* Mo3IrPtAl3 in R3, neutral Ir_{Pt} defect, 32-atom supercell, referenced to the pure elements: HSE06 (remark: doubtful: it includes the strain energy of another functional's geometry) defect formation energy -0.03 eV
* K2P3 in Fmmm, neutral Vac_{P} defect (4-fold site), supercell of 30 atoms, under phosphorus-rich conditions: PET-OMat-S (machine-learned potential) defect formation energy 0.68 eV
* Au3In4Sn2 in P-3m1, neutral Au_{Sn} defect, 36-atom supercell, referenced to the pure elements: r²SCAN+SOC (remark: doubtful: it includes the strain energy of another functional's geometry) defect formation energy 0.00 eV
* Cs2NiCl5 in I4mm, neutral Vac_{Cs} defect, 32-atom supercell, referenced to the pure elements: r²SCAN+rVV10 defect formation energy 5.88 eV
* ZrNb2MoS8 in Imm2, neutral H_{i} defect, 24-atom supercell, referenced to the pure elements: MS-B86bl (remark: doubtful: it includes the strain energy of another functional's geometry) defect formation energy -0.33 eV
* NbPtGe in P-6m2, neutral Vac_{Nb} defect, 36-atom supercell, referenced to the pure elements: HSE06 (remark: doubtful: it includes the strain energy of another functional's geometry) defect formation energy 0.55 eV
* MgZn5SSe5 in Pm, neutral Se vacancy (site 3 of 5), 24-atom cell, from the pure elements: r²SCAN defect formation energy 4.10 eV
* NbMoN2 in P-6m2, neutral Vac_{N} defect, 36-atom supercell, referenced to the pure elements: GGA-PBEsol defect formation energy 2.09 eV
* Pd2GeO6, neutral Vac_{O} defect (next to 3 Pd) in a sheet, 27-atom supercell, referenced to the pure elements: LDA (remark: doubtful: it includes the strain energy of another functional's geometry) defect formation energy 2.12 eV
* Ta3WS6Te2 in P1, neutral S vacancy (site 5 of 6), 24-atom cell, from the pure elements: rev-vdW-DF2 (remark: doubtful: it includes the strain energy of another functional's geometry) defect formation energy 3.79 eV
* Mg2AgInS4 in Cm, neutral Ag_{i} defect, 32-atom supercell, referenced to the pure elements: HSE06 (remark: doubtful: it includes the strain energy of another functional's geometry) defect formation energy 2.09 eV
* In2MnZr2S6 in C2/m, neutral Vac_{Zr} defect, 33-atom supercell, referenced to the pure elements: PET-OMat-S (machine-learned potential) (remark: not the ground state) defect formation energy 5.18 eV
* Cs4HBr3 in Cmmm, neutral H_{i} defect, 32-atom supercell, referenced to the pure elements: GGA-PBEsol defect formation energy 0.63 eV
* ordered IrGa0.2Al0.8 in P4/mmm, neutral Vac_{Ir} defect (site 2 of 3), 40-atom supercell, referenced to the pure elements: r²SCAN+SOC defect formation energy 1.36 eV
* RuGa2Al6 in P31m, neutral Vac_{Ga} defect, 27-atom supercell, referenced to the pure elements: HSE06 (remark: doubtful: it includes the strain energy of another functional's geometry) defect formation energy 1.40 eV
* Ag2Al in Cm, neutral Al vacancy (site 1 of 2), 36-atom cell, Al-rich: r²SCAN defect formation energy 0.84 eV